DFT results

a C vacancy near the SiO2 interface on both polar faces of 4H-SiC (model 3) (1.2 Å into the 4H-SiC from interface 1, the Si face, (0001), of 4H-SiC against SiO2, at a site bonded to 4 Si) was studied in HSE06 (remark: one site in one model), where its net spin moment, q = -2 equals 0.00 μB and its shortest Si···Si separation across the vacancy, charge state -2 equals 2.43 angstrom.